{"formula": "tetragonal Ta4ZrRh", "sg": "P4/mmm, no. 123", "xc": "r²SCAN", "cell volume per atom [A^3/atom]": 18.0}